Calculated properties

Crystal & System & Theory & Remark & Average bond length for the stretching mode [Å] & Cartesian harmonic force constant k coupling the two atoms along their bond [eV/Å²] \\
\hline
Si(100)-(2×1), with one H on each dimer atom & band of the antisymmetric C-H stretch of CH3 bonded to C (12 modes per cell) at the reacting site after the step Si-H* + Mo(NtBu)2(NMe2)2 → Si-Mo(NtBu)2(NMe2)* + HNMe2, 1.2 nm² cell & r²SCAN+rVV10 & the product may have lower forms & 1.093 & 29.9 \\